Simulation summary

orthorhombic Mo₃Pt₅ (Pmm2)
functional: EAM (force field)
volume per atom: 15 Å3/atom

cubic Rh₃Au (Pm3̄m)
functional: LDA
remark: without LO-TO splitting
highest Γ-point phonon frequency: 219 cm-1

orthorhombic KNbS₃ (Amm2), uniaxial [001] strain of -2.4%
functional: GGA-PBEsol
mean transverse strain ε_trans: 0.640 %

Cd2SnGeSb4 (Ama2)
functional: r²SCAN
electronic DOS in a window of about ±0.4 eV centered on the Fermi energy: 0.232 states/eV per atom

tetragonal MgAg₅Al₄ (P4/mmm)
functional: GGA-PBEsol
lowest zone-center optical phonon frequency (negative if imaginary): 46.90 cm-1

RbCu4Bi3 (P4/mmm)
functional: r²SCAN+D3(BJ)
calculated VBM–CBM gap: 0.0 eV

monoclinic C₁₀H₈N₂ (P2₁/c), uniaxial [001] strain of +3%
functional: r²SCAN+D3(BJ)
remark: doubtful
mh* (harmonic average over directions): 3.537 m_e

monoclinic Cd₄SnSTe₂Se₂ (C2/m)
functional: GGA-PBEsol
volume per atom: 24 Å3/atom

trigonal Pd₃SeS₃Te₂ (P3m1)
functional: rev-vdW-DF2
volume per atom: 20 Å3/atom

MoSi7C8 (P3m1)
functional: PET-OMat-S (machine-learned potential)
lowest zone-center optical phonon frequency (negative if imaginary): 68.10 cm-1

Ge4SeTe3 (Pm), at 2 GPa
functional: LMBJ
calculated lowest direct band-gap energy E_dir: 0.431 eV

monoclinic Pt₂AgAuGa₄ (Pm), (010) in-plane biaxial strain of +2%, no out-of-plane cell relaxation
functional: GGA-PBEsol
remark: doubtful
strain energy: 11.39 meV atom⁻¹